Computed values

Crystal, System, Method, Remark, log10 of the high-pressure-limit rate constant (cm³ molecule⁻¹ s⁻¹) at 100 °C, log10 of the high-pressure-limit rate constant (cm³ molecule⁻¹ s⁻¹) at 200 °C, log10 of the high-pressure-limit rate constant (cm³ molecule⁻¹ s⁻¹) at 300 °C, log10 of the high-pressure-limit rate constant (cm³ molecule⁻¹ s⁻¹) at 400 °C
gas-phase abstraction Ru(CH2CHCHCH2)(PhEt) + Cl → Ru(cyclo[C(CH2CH2)CHCHCHCHCH])(CH2CHCHCH2) + HCl, PhEt: ethylbenzene, transition-state theory with Eckart tunneling on r2SCAN-D4//ωB97X-D3(BJ), not checked against measurements; the pair may be trapped as a complex, -9.4, -9.4, -9.4, -9.5
the gas-phase reaction Al(CH3CH(CH3)O)(CH3)2 + Si(OH)(CH3)(OSiH3)2 → Al(OSi(CH3)(OSiH3)2)(CH3CH(CH3)O)(CH3) + CH4, second reactant: a molecular model of a silanol beside a methyl; surface modeled: a low-k organosilicate, transition-state theory with Eckart tunneling on PW6B95-D3(BJ)//ωB97X-D3(BJ), "not checked against measurements; overstated, as the saddle lies below the reactants", -12.8, -14.0, -14.7, -15.2
silyl-transfer reaction SiCl(CH3)3 + Si2H6 → CH3Si(CH3)2SiH3 + SiH3Cl in the gas phase, -, transition-state theory with Eckart tunneling on PBE0-D3(BJ)//ωB97X-D3(BJ), not checked against measurements, -49.7, -42.4, -37.5, -34.1
gas-phase reaction MoO2Br2 + SiF(OSiH3)3 → MoO(OSi(OSiH3)3)Br2F, second reactant: a molecular model of a fluoride; surface modeled: silica, transition-state theory with Eckart tunneling on r2SCAN-D4//ωB97X-D3(BJ), "not checked against measurements; part of the path wasn't followed, so the barrier may be higher", -27.8, -25.4, -23.9, -22.8
gas-phase reaction Mo(cyclo[CH2CHCHCHCHCHCH])(CO)2 + SiF(OH)(OSiH3)2 → MoH(cyclo[CH2CHCHCHCHCHCH])(OSiF(OSiH3)2)(CO)2, second reactant: a molecular model of a silanol beside a fluoride; surface modeled: silica, transition-state theory with Eckart tunneling on ωB97M-V//ωB97X-D3(BJ), "not checked against measurements; overstated, as the saddle lies below the reactants", -16.4, -16.7, -16.8, -16.9
gas-phase reaction Al(CH3CH(CH3)O)(CH3)2 + Si(NH2)4 → Al(CH3)2(NH2) + Si(NH2)3(OCH(CH3)2), second reactant: a molecular model of an amino group; surface modeled: silicon nitride, transition-state theory with Eckart tunneling on ωB97M-V//ωB97X-D3(BJ), "not checked against measurements; the pair has a much lower bound form, so the molecule may stay on the site instead; overstated, as the saddle lies below the reactants", -9.9, -11.2, -12.2, -12.8
bimolecular gas-phase insertion step SiCl2 + SiH2I2 → SiHCl2SiHI2, -, transition-state theory with Eckart tunneling on PBE0-D3(BJ)//ωB97X-D3(BJ), the same calculation in ωB97M-V missed its lab check on rates; may be far slower at low pressure, -20.6, -19.5, -18.7, -18.1
gas-phase reaction WF6 + Si(CH3)(OSiH3)3 → W(CH3)F5 + SiF(OSiH3)3, second reactant: a molecular model of a methyl; surface modeled: a low-k organosilicate, transition-state theory with Eckart tunneling on ωB97M-V//ωB97X-D3(BJ), not checked against measurements, -46.6, -40.2, -36.0, -33.0
gas-phase reaction MoOF4 + SiCl(OSiH3)3 → Mo(OSi(OSiH3)3)ClF4, second reactant: a molecular model of a chloride; surface modeled: silica, transition-state theory with Eckart tunneling on PW6B95-D3(BJ)//ωB97X-D3(BJ), not checked against measurements, -31.9, -28.7, -26.5, -25.0
gas-phase formation of Hf(NH2NH)Cl3 and HCl from HfCl4 and N2H4 by protonolysis, -, transition-state theory with Eckart tunneling on r2SCAN-D4//ωB97X-D3(BJ), the same calculation in ωB97M-V missed its lab check on rates, -15.6, -15.2, -14.9, -14.6
abstraction GaF3(g) + H(g) → GaF2(g) + HF(g), -, transition-state theory with Eckart tunneling on PBE0-D3(BJ)//ωB97X-D3(BJ), -, -12.7, -12.2, -11.8, -11.6
gas-phase reaction Si(CH3)3(OCH3) + HOSiH2OSiH2OH → Si(CH3)3(OSiH2OSiH2OH) + CH3OH, second reactant: a molecular model of a pair of neighbouring silanols; surface modeled: silica, transition-state theory with Eckart tunneling on PBE0-D3(BJ)//ωB97X-D3(BJ), "not checked against measurements; a proton relay through the neighboring OH wasn't searched, and can be far lower", -29.5, -26.8, -25.1, -23.8
gas-phase reaction Mo(MeCp)(CO)2(NO) + Si(OH)4 → Mo(OSi(OH)3)(CO)2(NO) + MeCpH, "second reactant: a molecular model of a silanol, in a model with no Si-H; surface modeled: silica; MeCpH: 1-methylcyclopentadiene", transition-state theory with Eckart tunneling on PBE0-D3(BJ)//ωB97X-D3(BJ), "not checked against measurements; another of the model's groups binds in the highest saddle, which may lie too low; part of the path wasn't followed, so the barrier may be higher", -30.7, -27.7, -25.7, -24.3
the gas-phase protolysis Nb(CH3)3Cl2 + HCl → Nb(CH3)2Cl3 + CH4, -, transition-state theory with Eckart tunneling on PBE0-D3(BJ)//ωB97X-D3(BJ), the same calculation in ωB97M-V missed its lab check on rates, -17.6, -16.7, -16.0, -15.5
the gas-phase protolysis WH2Cp2 + HCOOH → WH(HCOO)Cp2 + H2, -, transition-state theory with Eckart tunneling on PBE0-D3(BJ)//ωB97X-D3(BJ), the same calculation in ωB97M-V missed its lab check on rates, -35.3, -30.8, -27.8, -25.6
gas-phase protolytic ligand exchange between WF6 and CH3CH(CH3)OH forming W(CH3CH(CH3)O)F5 and HF, -, transition-state theory with Eckart tunneling on ωB97M-V//ωB97X-D3(BJ), this method missed its lab check on rates, -22.0, -20.6, -19.6, -18.9
gas-phase formation of GeCl3CH2CH3 and Zn(C2H5)Cl from GeCl4 and Zn(C2H5)2 via ligand exchange, -, transition-state theory with Eckart tunneling on r2SCAN-D4//ωB97X-D3(BJ), not checked against measurements, -23.4, -21.7, -20.6, -19.8
gas-phase formation of NbHF4 and AlH2F from NbF5 and AlH3 via ligand exchange, -, transition-state theory with Eckart tunneling on r2SCAN-D4//ωB97X-D3(BJ), "not checked against measurements; in ωB97M-V at 300 °C it's limited by collisions, so only an upper bound; overstated, as the saddle lies below the reactants", -9.4, -9.3, -9.3, -9.2
gas-phase abstraction Ru(C2H5)Cp(CO)2 + CH3 → Ru(C2H4)Cp(CO)2 + CH4, -, transition-state theory with Eckart tunneling on ωB97M-V//ωB97X-D3(BJ), not checked against measurements, -18.5, -17.6, -16.8, -16.3
gas-phase abstraction Si(CH3)3(N(CH3)2) + H → Si(CH2)(CH3)2(N(CH3)2) + H2, -, transition-state theory with Eckart tunneling on PBE0-D3(BJ)//ωB97X-D3(BJ), -, -14.0, -13.4, -12.9, -12.6
bimolecular gas-phase insertion step SiF2 + SnCl4 → Sn(SiClF2)Cl3, -, transition-state theory with Eckart tunneling on PBE0-D3(BJ)//ωB97X-D3(BJ), the same calculation in ωB97M-V missed its lab check on rates; may be far slower at low pressure, -13.8, -13.9, -13.9, -13.9
gas-phase reaction Hf(CH3O)(MeCp)2(CH3) + Si(NH2)4 → Hf(CH3O)(MeCp)2(NH2) + Si(CH3)(NH2)3, second reactant: a molecular model of an amino group; surface modeled: silicon nitride, transition-state theory with Eckart tunneling on PBE0-D3(BJ)//ωB97X-D3(BJ), "not checked against measurements; another of the model's groups binds in the highest saddle, which may lie too low; part of the path wasn't followed, so the barrier may be higher", -31.7, -28.6, -26.6, -25.1
silyl-transfer reaction SiH3N(CH3)2 + Si2H6 → CH3N(CH3)SiH2SiH3 + SiH4 in the gas phase, -, transition-state theory with Eckart tunneling on CCSD(T)//ωB97X-D3(BJ), not checked against measurements, -48.4, -41.4, -36.8, -33.6
gas-phase formation of Nb(CH3O)4Cl and SiH2ClOCH3 from Nb(CH3O)5 and SiH2Cl2 via ligand exchange, -, transition-state theory with Eckart tunneling on PBE0-D3(BJ)//ωB97X-D3(BJ), "not checked against measurements; a lower saddle may exist; overstated, as the saddle lies below the reactants", -14.8, -15.1, -15.3, -15.4
homogeneous gas reaction WOF4 + NH3 → W(NH2)(OH)F4 (addition route), -, transition-state theory with Eckart tunneling on ωB97M-V//ωB97X-D3(BJ) (ωB97X-V for some structures), not checked against measurements; may be far slower at low pressure, -28.0, -24.9, -22.8, -21.3
gas-phase abstraction Mo(N(CH3)2)4 + H → Mo(CH3NCH2)(N(CH3)2)3 + H2, -, transition-state theory with Eckart tunneling on r2SCAN-D4//ωB97X-D3(BJ), "not checked against measurements; in ωB97M-V at 300 °C it's limited by collisions, so only an upper bound; part of the path wasn't followed, so the barrier may be higher; overstated, as the saddle lies below the reactants", -8.7, -8.6, -8.6, -8.5
the gas-phase abstraction NiCl2 + CH3 → NiCl + CH3Cl, -, transition-state theory with Eckart tunneling on r2SCAN-D4//ωB97X-D3(BJ), "not checked against measurements; overstated, as the saddle lies below the reactants", -18.8, -16.8, -15.5, -14.6
homogeneous gas reaction WOF4 + H2 → WH(OH)F4 (addition route), -, transition-state theory with Eckart tunneling on ωB97M-V//ωB97X-D3(BJ), not checked against measurements; may be far slower at low pressure, -38.4, -33.0, -29.3, -26.7
gas-phase protolysis Rh(cod)Cp + HI → Rh(cod)I + CpH, "cod: 1,5-cyclooctadiene", transition-state theory with Eckart tunneling on r2SCAN-D4//ωB97X-D3(BJ), the same calculation in ωB97M-V missed its lab check on rates, -18.0, -17.1, -16.5, -16.1
gas-phase reaction MoO2Br2 + SiH3OSiOSiH3 → MoO2(SiBr(OSiH3)2)Br, "second reactant: a molecular model of a twofold Si, which is a silylene; surface modeled: silica", transition-state theory with Eckart tunneling on PBE0-D3(BJ)//ωB97X-D3(BJ), "not checked against measurements; in ωB97M-V at 300 °C it's limited by collisions, so only an upper bound; overstated, as the saddle lies below the reactants", -9.6, -9.6, -9.5, -9.5
gas-phase ligand exchange SiCl4 + Al(N(CH3)2)3 → SiCl3N(CH3)2 + Al(N(CH3)2)2Cl, -, transition-state theory with Eckart tunneling on ωB97M-V//ωB97X-D3(BJ), not checked against measurements, -16.6, -16.3, -16.1, -15.9
silyl-transfer reaction BCl3 + SiHCl3 → BCl2SiCl3 + HCl in the gas phase, -, transition-state theory with Eckart tunneling on ωB97M-V//ωB97X-D3(BJ), not checked against measurements, -41.8, -36.0, -32.2, -29.5